First-principles data

[one-shot HSE06 on r²SCAN+rVV10 orbitals and geometries] t-Hf₀.₅Zr₀.₅O₂ (112) slab in vacuum (P42/nmc, 8 cation layers), indexed on a 3.6 × 3.6 × 5.2 Å cell, Hf and Zr in alternate planes, with 1 × (O replaced by 2 F) on each face per 37 Å² cell (remark: this method missed its lab check; it may have no barrier to the lower form; only metastable; the k-mesh can miss a band edge): ionisation energy from the bulk band edge (face with the higher vacuum level) = 9.80 eV, ionization energy from the bulk VBM at the surface with the lower vacuum level = 9.59 eV
[r²SCAN+rVV10] free-standing (101) slab of polar orthorhombic (Pca21) HfO₂ with 8 cation layers, polar axis c, at -1.5% biaxial strain, bare (remark: the same calculation in HSE06 missed its lab check; it may have no barrier to the lower form; only metastable; the k-mesh can miss a band edge): bulk-referenced ionization potential of the positively polarized surface = 5.38 eV, bulk-based ionization potential (IP) of the negative polar face = 8.25 eV
[r²SCAN+rVV10] free-standing (010) slab of polar orthorhombic (Pca21) HfO₂ with 6 cation layers, polar axis c, 2×1 cell, bare, doped with 1 Si for Hf per 53 Å² cell, dopants in the middle layers (remark: not checked against measurements; the k-mesh can miss a band edge): ionisation energy at the face with the higher vacuum level before doping = 8.18 eV, IP (face with the lower vacuum level prior to doping) = 8.09 eV, EA on the side with the higher vacuum level before dopant incorporation = 3.97 eV, EA of the face with the lower vacuum level before doping = 3.88 eV, computed bandgap (counting any surface states) = 4.2 eV
[r²SCAN+rVV10] a free-standing (110) film of 6 cation layers cut from rutile (P42/mnm) TiO2, 2×1 cell, bare, doped with 2 Sm for Ti and 1 O vacancy per 38 Å² cell, dopants in the middle layers (remark: not checked against measurements; the k-mesh can miss a band edge; 4f levels left out): higher of the two faces' vacuum levels minus the valence band edge energy = 7.87 eV, ionisation potential referenced to the lower of the two faces' vacuum levels = 7.42 eV, electron affinity (E_vac − E_C), higher-E_vac face = 5.66 eV, electron affinity of the surface with the lower vacuum level = 5.21 eV, computed bandgap (counting any surface states) = 2.2 eV
[r²SCAN+rVV10] free-standing wurtzite (P6_3mc) AlN(0001) slab with 2 cation layers, 2×2 cell, with 3 × (F⁻ added on the positive face and H⁺ added on the negative face) per 33 Å² cell (remark: the same calculation in HSE06 missed its lab check; sensitive to the arrangement of H; the k-mesh can miss a band edge): bulk-referenced ionization potential of the positively polarized surface = 7.54 eV